Calculated properties

r2SCAN with HSE06 band edges run on Ti3Ga/ZnTe(001) stack (remark: this method failed its lab check) finished: n-type Schottky barrier height = 1.32 eV, p-type Schottky barrier height = 0.64 eV
r2SCAN+rVV10 run on Cu(001) on HfO2(001) (tetragonal zirconia structure) finished: interfacial distance = 1.82 Å
r²SCAN run on amorphous Mg0.8Si0.2O1.2 on Si (remark: a learned potential made the glass; this method failed its lab check) finished: gate dielectric density = 2.799 g/cc, high-frequency dielectric constant of the insulator = 2.654
r2SCAN+rVV10 run on BN(0001) (P63/mmc) covered by LaRh(010) (Cmcm) finished: shortest interatomic distance across the interface = 3.24 Å, interface dipole potential = 0.87 eV
r2SCAN+rVV10 run on P-3m1 CaCd2As2(0001) on R-3m CaCN2(01-12) finished: ideal work of separation = 0.69 J/m², shortest interatomic distance across the interface = 2.37 Å, interface dipole potential = 0.77 eV
r2SCAN+rVV10 run on ZnTiO3(10-14) (R-3) covered by La2SiO5(10-1) (P21/c) finished: ideal work of separation = 1.34 J/m², shortest interatomic distance across the interface = 2.02 Å, interface dipole potential = -1.45 eV
HSE06 + SOC run on Al0.3125Ga0.6875As0.25Sb0.75/In0.9375Ga0.0625As on In0.9375Ga0.0625As(110) finished: valence band offset of Al0.3125Ga0.6875As0.25Sb0.75 with respect to In0.9375Ga0.0625As = 0.390 eV, calculated energy gap of In0.9375Ga0.0625As = 0.316 eV
r2SCAN+rVV10 run on AlGa3N4(010) (Cm) [wurtzite (11-20)] covered by NdZn(110) (Pm-3m) finished: shortest interatomic distance across the interface = 2.08 Å, interface dipole potential = -0.83 eV
r2SCAN+rVV10 with HSE06 band edges run on P-4m2 AlInP2(100) [zincblende (110)] on Pn-3m SiC2N4(110) finished: valence band offset of AlInP2 with respect to SiC2N4 = 2.08 eV, conduction band offset of AlInP2 with respect to SiC2N4 = -1.29 eV
r2SCAN+rVV10 with HSE06 band edges run on 1L-PdS2 contacted by TaN(110) (remark: the sheet didn't stay whole; this method failed a lab check: a barrier's change between two contacts, against spectra) finished: n-type Schottky barrier height = 0.963 eV, p-type Schottky barrier height = 1.274 eV
r2SCAN+rVV10 run on TlErS2(0001) (R-3m) covered by NiAs(10-11) (P63/mmc) finished: shortest interatomic distance across the interface = 2.54 Å, interface dipole potential = 0.72 eV
r2SCAN+rVV10 run on R-3m BaTiF6(10-10) on Pnma Sr2Sn(100) finished: ideal work of separation = 0.91 J/m², shortest interatomic distance across the interface = 2.40 Å, interface dipole potential = 2.02 eV
r2SCAN+rVV10 run on CuZn(110)/Y2SiO5(−111) (X2 oxyorthosilicate type) stack finished: interfacial distance = 2.04 Å
r²SCAN run on crystalline OsRu/amorphous Al2O3, with 4.5 O/nm² at the interface (remark: a learned potential made the glass) finished: work function of the separated electrode = 5.703 eV, rigid work of separation = 1.363 J/m²
r²SCAN run on PdGa5/4H-SiC(000-1) stack finished: interface energy E_int = 1.35 J/m²
r2SCAN with HSE06 band edges run on crystalline Mo3AlC4/amorphous Al2O3, with 2 O/nm² at the interface (remark: a learned potential made the glass; doubtful) finished: p-type Schottky barrier height = 4.173 eV
r2SCAN+rVV10 run on Cu(111)/Sc2O3(110) (bixbyite type) stack finished: interfacial distance = 2.03 Å
r2SCAN+rVV10 run on RhSi(100) (P213) covered by Nb3Ge(100) (Pm-3n) finished: ideal work of separation = 3.31 J/m², shortest interatomic distance across the interface = 2.45 Å, CPD = -0.89 eV
r²SCAN run on Ni2Si on AlP(001) finished: interface energy E_int = 1.48 J/m²
r2SCAN+rVV10 with HSE06 band edges run on GaS on WSe2 finished: conduction band offset of GaS with respect to WSe2 = -0.002 eV
r²SCAN run on GaW/amorphous Al2O3 (remark: a learned potential made the glass; this method failed a lab check: effective work function on HfO₂) finished: effective work function (EWF) = 4.114 eV
r²SCAN run on NbCrN/GaAs(001) stack finished: interface energy E_int = 0.56 J/m²
r2SCAN+rVV10 with HSE06 band edges run on P2/c ScTaO4(11-1) on Pmn21 AgCu2PS4(010) finished: valence band offset of ScTaO4 with respect to AgCu2PS4 = -2.66 eV, conduction band offset of ScTaO4 with respect to AgCu2PS4 = 0.64 eV
r2SCAN with HSE06 band edges run on largely disordered Cd/amorphous HfO2, with 4.5 O/nm² at the interface (remark: a learned potential made the glass; doubtful) finished: p-type Schottky barrier height = 3.082 eV